Calculated properties

An O atom (in C4H10AlO4; bonded to C and Al; accepting an H bond from O) of the adsorbed product of the step O-AlMe(OiPr)* + O3 → O-Al(OiPr)(CH2-OOOH)* (earlier: AlMe2(OiPr) monomer binds at O-H and loses Me as CH4) on silanol-terminated SiO2 (α-cristobalite, (101) face) with 4.9 single ≡Si–OH sites per nm² (coverage 0.61 per nm²) was studied in r2SCAN+rVV10 (remark: the product may have lower forms), where its bond length O-C equals 1.43 Å, its bond length O-Al equals 1.73 Å, its hydrogen-bond length from H to its acceptor (accepted from O) equals 1.60 Å and its height above the adsorbate-free surface's top heavy atom equals 1.3 Å.

Within PBEsol, the point defect Au_Ga in indium gallium zinc oxide (R3m) (ordered model, neutral) is found to have an on-site force constant of Au (softest direction) of 6.8 eV/Å², an on-site force constant of Au (intermediate direction) of 29.2 eV/Å² and an on-site force constant of Au (stiffest direction) of 36.2 eV/Å².

Within PBE0-D3(BJ)//ωB97X-D3(BJ), e + CHF2Cl → F + CHFCl+ + 2e (dissociative ionization, gas phase) is found to have a thermochemical threshold energy at 0 K of 13.40 eV.

Within TASK, a stack of Al-doped HfO2/SiO2 on Si(001) (interface 1, the upper (001) face of Si against SiO2) (remark: one small model of the interface; the same calculation in HSE06 missed its lab check) is found to have a valence band offset (VBM of Si less that of amorphous SiO2) of 3.37 eV and a conduction band offset (CBM of amorphous SiO2 less that of Si) of 4.12 eV.

LiC6 (P6/mmm) (r2SCAN structure) was studied in HSE06, where its ballistic conductance per area (across the (0001) plane) equals 0.317 ×10¹⁵ S/m², its ballistic conductance per area (across the (10-10) plane) equals 0.704 ×10¹⁵ S/m², its ballistic conductance per area (across the (11-20) plane) equals 0.693 ×10¹⁵ S/m² and its ballistic conductance per area (across the (10-11) plane) equals 0.537 ×10¹⁵ S/m².

Within LDA on r2SCAN+rVV10 geometries, a polar o-phase (Pca21) Hf0.5Zr0.5O2 (111) film with 3 layers of metal ions and vacuum on both sides (polar axis c, Hf and Zr in alternate planes, with 4 H2O taken up on each face per 45 Å² cell) (remark: not checked against measurements; some molecules are loosely bound and turn easily; sensitive to the arrangement of H) is found to have a vacuum level at the polarization's positive face minus that at its negative face of -2.29 eV.

Within PBE0-D3(BJ)//ωB97X-D3(BJ), the gas-phase dissociative ionization e⁻ + GeCpMe3 → GeCpMe2⁺ + CH3 + 2 e⁻ (remark: not checked against measurements) is found to have a thermochemical threshold energy at 0 K of 8.99 eV.

Cl on Ca's site in Al4Ca (I4/mmm) was studied in PBEsol (remark: not checked against measurements), where its formation energy relative to that of Cl's most stable site (extreme Al-rich limit, where a native defect costs no energy) equals 0.00 eV, its formation energy relative to that of Cl's most stable site (extreme Ca-rich limit, where a native defect costs no energy) equals 1.86 eV and its formation energy relative to that of Cl's most stable site (chemical potentials midway between their two extremes) equals 0.56 eV.

An O atom (neighbours Ga at 1.82 Å (which has 4 O), Ga at 1.88 Å (3 O), Zn at 2.18 Å (5 O); 2.97 Å from the defect) at an O vacancy holding one H (charge 0; as H on metal; the missing O was bonded to 3 Ga; nearest metals Ga at 1.5 Å, Ga at 1.8 Å, Ga at 2.1 Å, Ga at 3.2 Å and Ga at 3.7 Å) in amorphous Ga-Zn-O with Ga:Zn = 5:1 was studied in LAK on r2SCAN geometries (remark: a learned potential made the glass; this form is never the stable one in HSE06), where its net s spin on the atom (in its PAW sphere) equals 0.007 electrons and its net p spin on the atom (in its PAW sphere) equals 0.058 electrons.

the RuAl thermal ALD recipe (dose 1: RuH2(PF3)4, dose 2: Al(CH3CH(CH2)CH3)3, starting surface: Al-terminated RuAl(100)) (doses: 10 Pa for 2 s then 100 Pa for 10 s, with 5 s purges) was studied in a mean-field microkinetic model on rev-vdW-DF2 (worse than guessing on published processes) (remark: this model missed its lab check; growth from the precursor alone may be false; the cycles deposit an excess of the co-reactant's metal, off the film's composition; the co-reactant alone keeps depositing its own metal; the outcome rests on a by-product's vapour pressure, which is very unsure), where its net Al growth per cycle (300 °C) equals 460000 atoms/nm² and its net Ru growth per cycle (300 °C) equals 1.1 atoms/nm².

Within DD-r2SCAN, the point defect As_Hf in m-hafnia (net spin 0 μB at charge +1 and 1 μB at charge 0) (remark: one charge is never the lowest (negative U); the host also self-traps holes; such barriers missed their lab check, and real ones can be far lower) is found to have a classical capture barrier from the configuration-coordinate curves (hole capture at charge 0) of 0.35 eV and a Marcus capture barrier (hole capture at charge 0) of 0.09 eV.

Within HSE06, C substituting for Si close to the interface of SiO2 with the polar 4H-SiC surfaces (5.8 Å into the 4H-SiC from interface 1, the Si face, (0001), of 4H-SiC against SiO2, at a site bonded to 4 C, Fermi level at the VBM of 4H-SiC, against graphite and Si) (remark: one site in one model; not checked against measurements) is found to have a formation energy (charge +1) of 3.67 eV and a formation energy (charge 0) of 3.47 eV.